Calculations on 4H-GeC [P63mc] (+2% biaxial strain in the (0001) plane) with r2SCAN yield a perpendicular strain ε⊥ along the (0001) normal of -0.393 %.

Calculations on Ge5Si [Imm2, no. 44] (uniaxially strained by -3% along [100], zero transverse strain) with Tersoff (force field) yield a lowest zone-center optical phonon frequency (negative if imaginary) of 135.7 cm^-1.

With LAK, we obtain for Ca2TiSiO6 [P4/mmm, no. 123] (-0.5% [110] uniaxial strain) a strain energy Es of 0.297 meV per atom and a uniaxial stress (+ tensile, − compressive) of -1.685 GPa.

With r2SCAN, we obtain for LiMn2F5 [Cmcm, no. 63] a magnetic moment of 0.00 Bohr magnetons per atom.

With WC, we obtain for a sheet of MgBi2Se4 an electron affinity (EA) of 4.21 eV.

With PBEsol, we obtain for LaOH [Fddd, no. 70] an electron effective mass m* of 0.55 m_e.

Calculations on GaAlNP [P3m1, no. 156] with MACE-MPA-0+D3(BJ) (machine-learned potential) (remark: without LO-TO splitting) yield a highest phonon wavenumber at q = 0 (without LO–TO splitting) of 602 cm^-1.

With r2SCAN+D3(BJ), we obtain for AlB7P8 [Pmm2, no. 25] an enthalpy of formation of 0.09 eV per atom.